compound  symmetry  system  method  result
HfNbCN  R3m, no. 160  +3% strain along the [11̄00] axis, no transverse cell relaxation  r2SCAN  density of states within about 0.2 eV of the Fermi energy 0.339 states/eV per atom; avg. Fermi velocity vF 6.505 10⁵ m/s; strain energy 16.05 meV/atom; uniaxial stress (tension positive) 14.71 GPa
NiMo  Pm3̄m, no. 221  in the unit cell of NiFe  vdW-DF-cx  density of states within about 0.2 eV of the Fermi energy 1.280 states/eV per atom; avg. Fermi velocity vF 3.932 10⁵ m/s; largest local spin magnetic moment μ_spin 0.000 μ_B
MoGe  P2₁3, no. 198  in the unit cell of RuGe  PBE  density of states within about 0.2 eV of the Fermi energy 0.663 states/eV per atom
HfTiSi4  Amm2  +1% uniaxial strain along [001]  PBE  density of states within about 0.2 eV of the Fermi energy 0.219 states/eV per atom